When In6AlGa3P10 in C2 is calculated with PBEsol (remark: doubtful: it relaxed to a cell whose proportions differ from the given one's by over 8%), the direction-averaged hole mass m_h (harmonic mean) is 0.176 m_0 and the mixing energy relative to In₃Ga₂P₅ and In₃Al₂P₅ in the I-4m2 structure is 0.767 meV per atom. When Al1 Mg2 Na1 S2 Se2 in Fmm2, orthorhombic is calculated with LDA (remark: doubtful), the direction-averaged hole mass m_h (harmonic mean) is 1.586 m_0. When Cl7 I1 Mo2 O2 in P1, triclinic is calculated with vdW-DF-C09 (remark: doubtful), the direction-averaged hole mass m_h (harmonic mean) is 1.682 m_0. When Ba1 O8 Ti1 V2 in C2/m, monoclinic is calculated with PBEsol, the direction-averaged hole mass m_h (harmonic mean) is 2.194 m_0, the modulus of rigidity (Hill average) is 28.82 GPa, the E_VRH is 73.34 GPa, the isotropic Poisson ratio (VRH) is 0.273 and the longitudinal wave velocity of the polycrystalline aggregate is 4.941 km s⁻¹.